Computed values

Crystal, Space group, Case, Method, Remark, Theoretical E_gap [eV]
CaC4O4, I41/amd, "+1.6% [100] uniaxial strain, lateral dimensions fixed", DFT-HSE06, -, 5.5
YFeB, P4/nmm, +3% biaxial strain in the (001) plane, r²SCAN+rVV10, doubtful: it relaxed to a cell whose proportions differ from the given one's by over 8%, 0.0